DFT results

a-Al2O3/a-SiO2 stack, O atom (bonded to 3 Al at 1.78 to 1.88 Å; 2.6 Å from the defect's centre; 5.4 Å into the amorphous Al2O3 from the interface) at an O vacancy (charge -2; 5.2 Å into the amorphous Al2O3 from the interface) in a stack / HSE06 hybrid DFT (remark: one small model of the interface) / q_O (IAO, ground state): -0.90 e
H/Si0.5Ge0.5(100)-(2×1) with 1 H on every dimer atom, reaction Si-H* + SiH2(NEt2)2 → Si-SiH2(NEt2)* + HNEt2 (ligand exchange on a hydrogen-ended surface), cell cross-section 1.22 nm² parallel to the surface / rev-vdW-DF2//r²SCAN+rVV10 (remark: not checked against measurements; a higher saddle may lie on the way; a lower path may exist; one random arrangement of the alloy; the by-product is still bonded; the saddle covers only part of the step) / Eb,rev referenced to the adsorbed products: 0.36 eV